DFT results

- Ba$_{3}$ZrTi$_{2}$O$_{9}$ (space group Amm2), neutral native Zr interstitial (Zr$_{i}$), periodic cell with 30 atoms: r²SCAN displacement d$_{max}$ of the most displaced host atom 1.025 Å
- LaY5As6 (space group C2/m), neutral As interstitial, 36-atom cell: r²SCAN displacement d$_{max}$ of the most displaced host atom 0.569 Å
- SnGe6Si (space group R3m), neutral Sn interstitial, 32-atom cell: r²SCAN displacement d$_{max}$ of the most displaced host atom 2.383 Å
- La5Sn3Cl (space group P63/mcm), neutral N interstitial, 36-atom cell: r²SCAN displacement d$_{max}$ of the most displaced host atom 0.253 Å